{"formula": "YScGe2O7", "sg": "C2", "xc": "MACE-MPA-0 (machine-learned potential)", "remark": "without LO-TO splitting", "highest zone-center phonon [cm⁻¹]": 827}
{"formula": "Li2PtO3", "sg": "C2/m", "case": "under an applied pressure of 15 GPa", "xc": "r2SCAN meta-GGA", "remark": "without LO-TO splitting", "highest zone-center phonon [cm⁻¹]": 656}
{"formula": "K2MnCl4Br2", "sg": "I4/mmm", "case": "+1.2% biaxial strain parallel to (001)", "xc": "HSE06 hybrid DFT", "remark": "without LO-TO splitting", "highest zone-center phonon [cm⁻¹]": 356}
{"formula": "VCr3B2", "sg": "Fmm2", "case": "+0.8% uniaxial strain along [001]", "xc": "HSE06 hybrid DFT", "remark": "without LO-TO splitting", "highest zone-center phonon [cm⁻¹]": 710}
{"formula": "La2AgMg", "sg": "Amm2", "case": "lattice fixed to that of Sr2AgMg", "xc": "DFT (PBEsol)", "remark": "without LO-TO splitting", "highest zone-center phonon [cm⁻¹]": 181}
{"formula": "CaCdAsH", "sg": "P63mc", "case": "+1.5% uniaxial strain along [11-20]", "xc": "DFT (PBEsol)", "remark": "without LO-TO splitting", "highest zone-center phonon [cm⁻¹]": 1329}
{"formula": "In5N2PAs2", "sg": "R3m", "case": "+0.8% biaxial strain in the (0001) plane", "xc": "DFT (PBEsol)", "remark": "without LO-TO splitting", "highest zone-center phonon [cm⁻¹]": 506}
{"formula": "ZnSbAs", "sg": "P3m1", "case": "on the lattice of HgSbAs", "xc": "HSE06 hybrid DFT", "remark": "without LO-TO splitting", "highest zone-center phonon [cm⁻¹]": 182}
{"formula": "Mg4ZnCdSe6", "sg": "C2/m", "xc": "Hartree-Fock", "remark": "without LO-TO splitting", "highest zone-center phonon [cm⁻¹]": 326}
{"formula": "TiAs2O6F2", "sg": "P-3m1", "case": "lattice fixed to that of HfAs2O6F2", "xc": "SevenNet-0+D3(BJ) (machine-learned potential)", "remark": "without LO-TO splitting", "highest zone-center phonon [cm⁻¹]": 921}
{"formula": "hexagonal TaB2", "case": "+2.4% biaxial strain parallel to (10-10)", "xc": "r2SCAN meta-GGA", "remark": "doubtful; without LO-TO splitting", "highest zone-center phonon [cm⁻¹]": 807}
{"formula": "Ca3Cd2Cu2As4", "sg": "P-3m1", "xc": "GAM", "remark": "without LO-TO splitting", "highest zone-center phonon [cm⁻¹]": 202}
{"formula": "Ru2Ir3Ag", "sg": "P4/mmm", "xc": "DFT (PBEsol)", "remark": "without LO-TO splitting", "highest zone-center phonon [cm⁻¹]": 256}
{"formula": "ZnCdSi2As4", "sg": "I-4", "xc": "r2SCAN meta-GGA", "remark": "without LO-TO splitting", "highest zone-center phonon [cm⁻¹]": 394}
{"formula": "CaAl2TiO6", "sg": "R3", "xc": "MACE-MPA-0 (machine-learned potential)", "remark": "without LO-TO splitting", "highest zone-center phonon [cm⁻¹]": 725}
{"formula": "SrZrPbO5", "sg": "P-1", "xc": "r2SCAN meta-GGA", "remark": "without LO-TO splitting", "highest zone-center phonon [cm⁻¹]": 758}